Computed values

DD-PBE0 gives one added water molecule (whole or as two hydroxyls) in amorphous In-Zn oxide (In:Zn = 1:3) (at a site beside a void where it rests at charge 0 as two hydroxyls, with O bonded to Zn at 2.00 Å, Zn at 2.20 Å, In at 2.30 Å, and O bonded to Zn at 2.04 Å, Zn at 2.15 Å, Zn at 2.19 Å, Fermi level at the conduction band minimum, against water vapour) (remark: a learned potential made the glass; not checked against measurements, and a related check on crystals missed; without dispersion; one site in one model) a charged-state formation energy (q = 0) of -0.84 eV.

HISS gives the F-for-O substitution in amorphous In-Zn oxide with 2 In to every 1 Zn (E_F = E_C, relative to ½F₂ and ½O₂, O site bonded in the pristine host to In at 2.11, 2.14 and 2.16 Å and Zn at 2.39 Å) (remark: a learned potential made the glass; not checked against measurements; one site in one model; includes a lasting rearrangement of the glass) a charged-state formation energy (q = -1) of -0.19 eV.

rev-vdW-DF2 gives CCHOH adsorbed on Ru(0001) (remark: this method missed its lab check) a formation energy relative to CH₄(g), H₂O(g) and H₂(g) of 1.85 eV.

DD-PBE0 gives an interstitial H2O (molecular or as 2 OH) in a-In-Ga-Zn-O with In:Ga:Zn = 2:1:2 (at a site beside a void where it rests at charge 0 as two hydroxyls, with O bonded to Zn at 1.90 Å, In at 2.18 Å, and O bonded to Zn at 2.06 Å, Zn at 2.16 Å, Zn at 2.22 Å, Fermi level at the conduction band minimum, against water vapour) (remark: a learned potential made the glass; not checked against measurements, and a related check on crystals missed; without dispersion; one site in one model; includes a lasting rearrangement of the glass) a charged-state formation energy (q = 0) of -0.52 eV.

RPBE//rev-vdW-DF2 gives CH3N(CH2)CHCHN(CH3)CH3 adsorbed on Ni-terminated δ-Ni2Si(100) (axes b < a < c) (remark: the same calculation in rev-vdW-DF2 missed its lab check) a formation energy relative to CH₄(g), NH₃(g) and H₂(g) of 7.69 eV.

optB88-vdW//rev-vdW-DF2 gives CH₃C(CH)NH₂/CoSi₂(111) (Si-terminated) (remark: the same calculation in rev-vdW-DF2 missed its lab check) a formation energy relative to CH₄(g), NH₃(g) and H₂(g) of 2.35 eV.

HSE06 gives an O vacancy holding one H in amorphous In-Zn oxide (In:Zn = 5:1) (mean over 3 sites with 4 In around the site, Fermi level at the conduction band minimum, against ½O2 and ½H2) (remark: a learned potential made the glass; not checked against measurements; some of its traps are shallow in r2SCAN, and may ionise in a larger cell) a charged-state formation energy (q = -1) of 4.27 eV.

HISS gives H_i point defect near the interface of a-HfO₂ on a-SiO₂ (4.0 Å from interface 2 in a-SiO₂, bonded to 1 O for q = +1 and to 1 Si for q = -1, E_F at the VBM of a-HfO₂, relative to H₂ molecules) (remark: one site in one model; not checked against measurements) a ΔH_f (q = 0) of 2.26 eV.

rev-vdW-DF2 gives adsorbed SiIOC(CH₃)(CHC(CH₃)(O)) on PtSi(011) (Si termination, lattice parameters b < a < c) (remark: this method missed its lab check) an E_f vs. CH₄(g), H₂O(g), SiH₄(g), HI(g) and H₂(g) of 1.44 eV.

r2SCAN+rVV10//rev-vdW-DF2 predicts that AlH₂ on Rh(111) (remark: the same calculation in rev-vdW-DF2 missed its lab check; a bond is so stretched that an adsorbate may be little more than its pieces; the slab's lower magnetic state isn't used) has a formation energy from bulk Al and gaseous H₂ of -2.09 eV.

RPBE//rev-vdW-DF2 predicts that SiH2I adsorbed on Ni/Si-terminated NiSi(111) precovered with 1.9 (Cp) per nm² (1.54 nm² cell) (remark: the same calculation in rev-vdW-DF2 missed its lab check on clean surfaces) has a formation energy relative to SiH₄(g), HI(g) and H₂(g) of -1.15 eV.

optB88-vdW//rev-vdW-DF2 predicts that MoCp adsorbed on Mo(111) (remark: the same calculation in rev-vdW-DF2 missed its lab check) has a formation energy, ΔE_form, using solid Mo, CH₄ gas and H₂ gas as references of 3.34 eV.

rev-vdW-DF2 predicts that SiI on the Si/Ti-terminated (0001) surface of Ti₅Si₃ (remark: this method missed its lab check; the program warned about an electronic state) has a formation energy relative to SiH₄(g), HI(g) and H₂(g) of -2.04 eV.

optB88-vdW//rev-vdW-DF2 gives CCHCHCCHC on Co(0001) (remark: the same calculation in rev-vdW-DF2 missed its lab check) a ΔE_form (ref. CH₄(g) and H₂(g)) of 7.12 eV.

HSE06 gives a Ge vacancy near the heterointerface of Si₀.₅Ge₀.₅ coherently grown on Si(001) (3.5 Å into the Si0.5Ge0.5 from interface 1, at a site bonded to 2 Ge + 2 Si, Fermi level at the VBM of Si0.5Ge0.5, against Ge) (remark: one site in one model; a nearby site is lower; a lower state of another sort isn't counted; not checked against measurements) a ΔH_f (q = 0) of 3.23 eV.

HSE06 predicts that V_Ge near the SiO₂/Si₀.₇₅Ge₀.₂₅(001) interface with Si₀.₇₅Ge₀.₂₅ coherently strained to Si (7.7 Å into the Si0.75Ge0.25 from interface 1, at a site bonded to 1 Ge + 3 Si, Fermi level at the VBM of Si0.75Ge0.25, against Ge) (remark: one site in one model; not converged with the cell's size; not checked against measurements) has a ΔH_f (q = -1) of 4.19 eV and a ΔH_f (q = -2) of 4.84 eV.

HISS gives H_i point defect near the interface of a-HfO₂ on a-InGaZnO₄ (1.3 Å from interface 1 in a-HfO₂, bonded to 1 O for q = +1 and to 2 Hf for q = -1, E_F at the VBM of a-InGaZnO₄, relative to H₂ molecules) (remark: one site in one model; not checked against measurements) a ΔH_f (q = +1) of -4.08 eV.

HSE06 predicts that N occupying the oxygen site in amorphous 1:4:1 In-Ga-Zn oxide (at an O site with original Ga–O bond lengths of 1.83, 1.92 and 2.15 Å, E_F at the CBM, referenced to ½N₂ and ½O₂) (remark: a learned potential made the glass; not checked against measurements, and a related check on crystals missed; one site in one model; includes a lasting rearrangement of the glass) has a charged-state formation energy (q = +1) of 5.55 eV.

rev-vdW-DF2 gives SiBrCl2 adsorbed on Si-terminated tetragonal WSi2(112) (remark: this method missed its lab check; some starts fell apart, so it may be short-lived) an energy of formation from HCl(g), SiH₄(g), HBr(g) and H₂(g) of -3.57 eV.

HSE06 predicts that N on O's site in amorphous Ga-Zn oxide (Ga:Zn = 1:1) (at an O site originally bonded to Ga at 1.79 Å, Zn at 1.90 Å, Zn at 1.95 Å, Fermi level at the conduction band minimum, against ½N2 and ½O2) (remark: a learned potential made the glass; not checked against measurements, and a related check on crystals missed; a single hole may be bound too weakly; one site in one model) has a charged-state formation energy (q = 0) of 4.57 eV.

optB88-vdW//rev-vdW-DF2 predicts that Hf(NH₂)Cl₄ on the Hf/N-terminated (100) surface of HfN (remark: the same calculation in rev-vdW-DF2 missed its lab check; the program warned about an electronic state) has a ΔE_form (ref. Hf(s), HCl(g), NH₃(g), H₂(g)) of -11.81 eV.

HSE06 gives fluorine substituting for oxygen in amorphous InGaZnO₄ (O position, pre-defect bond distances (Å): 1.85 (Ga), 2.05 (Zn), 2.16 (In), 2.55 (In), E_C − E_F = 0, ref. ½F₂ and ½O₂) (remark: a learned potential made the glass; not checked against measurements; one site in one model) a charged-state formation energy (q = +1) of -0.86 eV and a charged-state formation energy (q = -1) of 0.53 eV.

DD-PBE0 gives the F-for-O substitution in amorphous Ga-Zn oxide with 1 Ga to every 2 Zn (oxygen position formerly bound to gallium (1.82 Å) and zinc (1.92, 1.99 Å), electron chemical potential at the CBM, atomic references ½F₂ and ½O₂) (remark: a learned potential made the glass; not checked against measurements; one site in one model) a charged-state formation energy (q = +1) of -0.10 eV.

rev-vdW-DF2 gives CoCp adsorbed on Al/Co-terminated CoAl(110) (remark: this method missed its lab check) a formation energy, ΔE_form, using solid Co, CH₄ gas and H₂ gas as references of 4.89 eV.

rev-vdW-DF2 predicts that CH₃NC(CH₃)NC on Ir(111) (remark: this method missed its lab check) has a formation energy relative to CH₄(g), NH₃(g) and H₂(g) of 3.84 eV.

r2SCAN+rVV10//rev-vdW-DF2 gives Mo(HF)(NH)F adsorbed on Mo/N-terminated β-Mo2N(001) (remark: the same calculation in rev-vdW-DF2 missed its lab check; some starts fell apart, so it may be short-lived) a ΔE_form (ref. Mo(s), HF(g), NH₃(g), H₂(g)) of -2.11 eV.

RPBE//rev-vdW-DF2 gives Ti(CH3NCH2)(N(CH3)2)2Cp adsorbed on Si-terminated C54-TiSi2(111) (remark: the same calculation in rev-vdW-DF2 missed its lab check) a ΔE_form (ref. Ti(s), CH₄(g), NH₃(g), H₂(g)) of 12.75 eV.

r2SCAN+rVV10//rev-vdW-DF2 gives COH on Ni(111) (remark: the same calculation in rev-vdW-DF2 missed its lab check) a formation energy relative to CH₄(g), H₂O(g) and H₂(g) of 1.52 eV.

r²SCAN predicts that O vacancy in amorphous In–Ga–Zn–O with a cation ratio In:Ga:Zn of 3:1:1 (averaged over sites, Fermi level at E_C, chemical potential from ½O₂) (remark: a learned potential made the glass; not checked against measurements) has a charged-state formation energy (q = +2) of 2.54 eV.

r²SCAN predicts that interstitial H near the interface of ZrO₂/SiO₂ on Si(001) (6.5 Å into the Si from interface 1, the upper (001) face of Si against SiO2, bonded to 2 Si at charge +1, bonded to 1 Si at charge -1, Fermi level at the VBM of Si, against H2 molecules) (remark: one site in one model; not checked against measurements) has a ΔH_f (q = 0) of 1.62 eV and a ΔH_f (q = -1) of 2.15 eV.

r2SCAN+rVV10//rev-vdW-DF2 predicts that N(CH₃)₂ on the Al/Rh-terminated (110) surface of RhAl (remark: the same calculation in rev-vdW-DF2 missed its lab check) has a formation energy relative to CH₄(g), NH₃(g) and H₂(g) of 1.49 eV.

rev-vdW-DF2 gives Ti(NH)F₃ on the N/Ti-terminated (100) surface of TiN (remark: this method missed its lab check) a ΔE_form (ref. Ti(s), HF(g), NH₃(g), H₂(g)) of -7.32 eV.